CaLaGe₃ in Fmmm, no. 69 by r2SCAN, from the optical spectrum → plasma energy of the free electrons 1.85 eV